First-principles data

According to DFT-PBEsol, substitutional Bi on the Rh site at the 1/2⟨110⟩ edge dislocation in cubic Rh (Fm-3m) (dislocation with b = 1/2⟨110⟩ lying along ⟨112⟩ in the (111) slip plane, defect–image distance 9.3 Å along the line) (remark: the same calculation in r2SCAN missed its lab check in other metals) has a segregation energy to the dislocation, sign chosen so that positive means attraction of 1.06 eV. According to dielectric-dependent r2SCAN hybrid on r2SCAN geometries, Al substituting for Zn at a mixed (a+c) threading dislocation in hexagonal zinc oxide (ZnO) (P6_3mc) (1/3⟨11-23⟩ dislocation on (1-100), line parallel to [0001], energetically preferred core among those found, defect–defect distance along the line 10.4 Å) (remark: the same calculation in r2SCAN missed its lab check in Si; the core shifts or is rebuilt, so it depends on the defects' spacing; may not be converged with the cell's size) has a dislocation binding energy of the defect with charge +1, positive if attractive of 0.51 eV. According to dielectric-dependent r2SCAN hybrid on r2SCAN geometries, nickel replacing germanium at the Shockley partial of 90° character in cubic Ge (Fd-3m) (Burgers vector 1/6⟨112⟩, line along ⟨110⟩, glide plane (111), core structure: glide set, with the single-period reconstruction, one defect per 16.1 Å of line) (remark: the same calculation in r2SCAN missed its lab check in Si; the clean core has a lower form, which was corrected for; an electronic state is unsure) has a dislocation binding energy of the defect with charge -1, positive if attractive of 1.10 eV. According to HSE06 on r2SCAN geometries, substitutional C on the Ga site at the As core of the Lomer edge dislocation in cubic gallium arsenide (GaAs) (F-43m) (Burgers vector 1/2⟨110⟩, line along ⟨110⟩, glide plane (001), core structure: 5/7 ring, one defect per 16.0 Å of line) (remark: the same calculation in r2SCAN missed its lab check in Si; includes the potential of a charged line, which depends on the cell; the crystal between the cell's cores is strongly sheared) has an Eb to the dislocation (Eb > 0 attractive), EF − E_VBM = 0.28 eV of 1.21 eV and an Eb to the dislocation (Eb > 0 attractive), EF − E_VBM = 0.69 eV of 1.21 eV. At the HSE06 on r2SCAN geometries level, B on Si's site at the Si core of the basal 90° Shockley partial in SiC (P63mc) (4H polytype, Burgers vector 1/3⟨1-100⟩, line along ⟨11-20⟩, glide plane (0001), core structure: glide set, with the single-period reconstruction, one defect per 12.3 Å of line) (remark: the same calculation in r2SCAN missed its lab check in Si) shows a defect–dislocation binding energy at midgap EF, q = 0 at the core and q = -1 in the bulk, positive for attraction of 1.18 eV, a dislocation binding energy of the defect with charge 0, positive if attractive of 2.60 eV and a dislocation binding energy of the defect with charge -1, positive if attractive of 0.82 eV. According to DFT-r2SCAN, interstitial Ag at the Cd core of the Frank partial of interstitial type in CdTe (F-43m) (Burgers vector 1/3⟨111⟩, line along ⟨110⟩, fault plane (111), lowest core structure found, one defect per 18.5 Å of line) (remark: this method missed its lab check in Si; includes the potential of a charged line, which depends on the cell) has an Eb to the dislocation (Eb > 0 attractive), EF − E_VBM = 0.67 eV of 0.69 eV and an Eb to the dislocation (Eb > 0 attractive), EF − E_VBM = 1.15 eV of 0.69 eV. At the dielectric-dependent r2SCAN hybrid on r2SCAN geometries level, Al-site Mg at the 90° As-core Shockley partial in cubic aluminum arsenide (AlAs) (F-43m) (Burgers vector 1/6⟨112⟩, line along ⟨110⟩, glide plane (111), core structure: glide set, with the double-period reconstruction, one defect per 16.1 Å of line) (remark: the same calculation in r2SCAN missed its lab check in Si; includes the potential of a charged line, which depends on the cell) shows a dislocation binding energy of the defect with charge -1, positive if attractive of 0.83 eV. At the HSE06 on r2SCAN geometries level, interstitial magnesium at an a-type threading edge dislocation (TED) in hexagonal gallium nitride (GaN) (P6_3mc) (Burgers vector 1/3⟨11-20⟩, line along [0001], glide plane (1-100), core structure: 8 ring, one defect per 10.4 Å of line) (remark: the same calculation in r2SCAN missed its lab check in Si; the clean core has a lower form, which was corrected for; the core shifts or is rebuilt, so it depends on the defects' spacing) shows a defect–dislocation binding energy at midgap EF, q = +1 at the core and q = +2 in the bulk, positive for attraction of 3.85 eV. At the dielectric-dependent r2SCAN hybrid on r2SCAN geometries level, interstitial zirconium atom at the Frank partial dislocation bounding an extrinsic stacking fault in cubic Si (Fd-3m) (Burgers vector 1/3⟨111⟩, line along ⟨110⟩, fault plane (111), core structure: 5/7 ring, with every atom fourfold, one defect per 15.4 Å of line) (remark: the same calculation in r2SCAN missed its lab check) shows a defect–dislocation binding energy at midgap EF, q = 0 at the core and q = +1 in the bulk, positive for attraction of 1.74 eV. According to dielectric-dependent r2SCAN hybrid on r2SCAN geometries, interstitial Mg at the ⟨a+c⟩ mixed TD in hexagonal aluminum nitride (AlN) (P6_3mc) (1/3⟨11-23⟩ dislocation on (1-100), line parallel to [0001], energetically preferred core among those found, defect–defect distance along the line 10.0 Å) (remark: the same calculation in r2SCAN missed its lab check in Si; the core shifts or is rebuilt, so it depends on the defects' spacing; may not be converged with the cell's size) has a defect–dislocation binding energy at midgap EF, q = 0 at the core and q = +2 in the bulk, positive for attraction of 5.75 eV. According to HSE06 on r2SCAN geometries, silicon on the gallium sublattice at the Ga core of an undissociated 60° perfect dislocation in cubic gallium phosphide (GaP) (F-43m) (Burgers vector 1/2⟨110⟩, line along ⟨110⟩, glide plane (111), core structure: glide set, with a 5/7 ring and a single period, one defect per 15.4 Å of line) (remark: the same calculation in r2SCAN missed its lab check in Si; includes the potential of a charged line, which depends on the cell) has an Eb to the dislocation (Eb > 0 attractive), EF − E_VBM = 0.28 eV of 0.41 eV and an Eb to the dislocation (Eb > 0 attractive), EF − E_VBM = 1.51 eV of 1.46 eV. According to DFT-PBEsol, W on Ir's site at the 1/2⟨110⟩ 60° dislocation in Ir (Fm-3m) (Burgers vector 1/2⟨110⟩, line along ⟨110⟩, glide plane (111), one defect per 8.1 Å of line) (remark: the same calculation in r2SCAN missed its lab check in other metals) has a segregation energy to the dislocation, sign chosen so that positive means attraction of 0.40 eV. At the DFT-r2SCAN level, Cu on Al's site at the Sb core of the 30° Shockley partial in AlSb (F-43m) (Burgers vector 1/6⟨112⟩, line along ⟨110⟩, glide plane (111), core structure: glide set, with its core atoms paired along the line, one defect per 17.5 Å of line) (remark: this method missed its lab check in Si; includes the potential of a charged line, which depends on the cell) shows an Eb to the dislocation (Eb > 0 attractive), EF − E_VBM = 0.14 eV of 0.80 eV and an Eb to the dislocation (Eb > 0 attractive), EF − E_VBM = 0.78 eV of 0.59 eV. At the DFT-PBEsol level, Ta-site Si impurity at the mixed dislocation (b = 1/2⟨111⟩, character angle 71°) in cubic Ta (Im-3m) (dislocation with b = 1/2⟨111⟩ lying along ⟨111⟩ in the (110) slip plane, defect–image distance 8.5 Å along the line) (remark: the same calculation in r2SCAN missed its lab check) shows a segregation energy to the dislocation, sign chosen so that positive means attraction of 1.14 eV. According to RPBE on PBEsol geometries, the He interstitial at a ⟨100⟩ edge dislocation in cubic W (Im-3m) (⟨100⟩(011) slip system, dislocation line along ⟨011⟩, one defect every 8.9 Å along the dislocation) (remark: the same calculation in r2SCAN missed its lab check) has a segregation energy to the dislocation, sign chosen so that positive means attraction of 3.88 eV. According to HSE06 on r2SCAN geometries, Fe on In's site at the P core of the 30° Shockley partial in InP (F-43m) (Burgers vector 1/6⟨112⟩, line along ⟨110⟩, glide plane (111), core structure: glide set, with its core atoms paired along the line, one defect per 16.7 Å of line) (remark: the same calculation in r2SCAN missed its lab check in Si; includes the potential of a charged line, which depends on the cell) has an Eb to the dislocation (Eb > 0 attractive), EF − E_VBM = 0.55 eV of 0.30 eV and an Eb to the dislocation (Eb > 0 attractive), EF − E_VBM = 1.29 eV of 0.36 eV.